Simulation summary

| Crystal | Case | Method | Remark | q_IAO(Si) in the ground state [e] |
|---|---|---|---|---|
| Si(001) with an overlayer of SiO2 (model 2) | Si atom (bonded to 3 O at 1.62 Å and 1 Si at 2.44 Å; 1.1 Å from the defect's centre; 2.3 Å into the amorphous SiO2 from the interface) at an O vacancy (charge 0; 1.4 Å into the amorphous SiO2 from the interface) in a stack | HSE | one small model of the interface | 1.48 |